Calculations on Pd diffusing by the vacancy mechanism in IrSi (iridium silicide) in Pnma (Si sublattice, paired with V_Si, lattice parameters b < a < c) with RPBE on r2SCAN geometries (remark: the same calculation in r2SCAN missed its lab check; an upper bound) yield an activation energy of diffusion at a fixed vacancy concentration of 0.27 eV.